| Formula | Functional | Remark | Adsorption energy at the most stable site, relative to the isolated atom (positive = bound) [eV] | Transition-state energy for penetration relative to the free atom [eV] | Energy at the most stable site relative to bulk Y [eV] | Formation energy of the pass-through transition state, referenced to bulk Y [eV] | Relative energy of the deepest site (zero: adatom on pristine sheet) [eV] | Energy difference between the penetration transition state and an adatom on the pristine sheet, positive if the transition state is higher [eV] |
|---|---|---|---|---|---|---|---|---|
| Y adatom on suspended single-layer 1H-MoS<sub>2</sub> with a single Nb_Mo substitution | r²SCAN+rVV10 | this method missed its lab check | 4.32 | 1.44 | 0.02 | 5.77 | -1.68 | 4.08 |